{"formula": "InSnTe₂", "sg": "R3̄m, rhombohedral", "case": "point defect Hᵢ", "xc": "r2SCAN+rVV10", "interstitial hydrogen binding energy [eV]": -0.88, "partial atomic volume of a single added H atom [Å^3]": 12.2, "net spin moment change of the simulation cell after inserting one hydrogen atom [μ_B]": 0.00}